monoclinic Br3CsI3RbSn (No. 5) / PET-OMAD-S (machine-learned potential) (remark: doubtful: the cell and its end members may not have kept one structure) / E_mix (ref. Cs2SnBr3I3 and Rb2SnBr3I3, both Fmm2) -2.046 meV per atom